Computed values

Sc4GaAl3N8 (Cm), neutral H interstitial, 32-atom cell, from the pure elements by MS-PBEl (remark: doubtful: it includes the strain energy of another functional's geometry) → formation energy 2.13 eV
InPt3Sr2Ge4 (P-4m2), neutral platinum vacancy (VPt) (5-fold site), pure-element reservoirs, 30-atom supercell by r²SCAN → formation energy 2.39 eV
ordered Cd0.75Zn0.25S (Pm), neutral cadmium vacancy (VCd) (site 2 of 6), pure-element reservoirs, 32-atom supercell by HSE (remark: doubtful: it includes the strain energy of another functional's geometry) → formation energy 4.92 eV
Pd6TaHf (P63/mmc), neutral palladium on the hafnium site (PdHf), pure-element reservoirs, 32-atom supercell by PET-OMat-S (machine-learned potential) → formation energy 2.33 eV
OsLaRa2O6 (Fm-3m), neutral copper interstitial (Cu_i), pure-element reservoirs, 30-atom supercell by GGA-PBEsol (remark: not the ground state) → formation energy 3.51 eV
HfTiGe2O8 (Cm), neutral Ge vacancy (site 1 of 2), 36-atom cell, from the pure elements by GGA-PBEsol → formation energy 11.18 eV
NbTa2K3O9 (Cmmm), neutral fluorine interstitial (F_i), pure-element reservoirs, 30-atom supercell by optB88-vdW (remark: doubtful: it includes the strain energy of another functional's geometry) → formation energy 0.79 eV
Ga6NP2As3 (C2), neutral As interstitial, 36-atom cell, from the pure elements by r²SCAN (remark: doubtful: it includes the strain energy of another functional's geometry) → formation energy 3.39 eV
Ga8PdMg2 (P4/mmm), neutral gallium vacancy (VGa) (site 3 of 3), pure-element reservoirs, 33-atom supercell by GGA-PBEsol → formation energy 0.61 eV
WNb6C2N5 (P1), neutral carbon on the nitrogen site (CN) (site 2 of 5), pure-element reservoirs, 28-atom supercell by GGA-PBEsol → formation energy 1.88 eV
Zn4CoZr (Pmma), neutral zinc on the cobalt site (ZnCo), pure-element reservoirs, 24-atom supercell by r²SCAN → formation energy 0.18 eV
ScSeS (C2/m), neutral scandium vacancy (VSc), pure-element reservoirs, 36-atom supercell by PET-OMat-S+D3(BJ) (machine-learned potential) → formation energy 6.07 eV